Simulation summary

| compound | system | method | spin-state splitting E_triplet − E_quintet (no ZPE) [eV] |
|---|---|---|---|
| gaseous CoFCl(tmeda)⁺ | quintet, cation of: chlorofluoro(tetramethylethylenediamine)cobalt | r2SCAN-D4//ωB97X-D3(BJ) | 0.38 |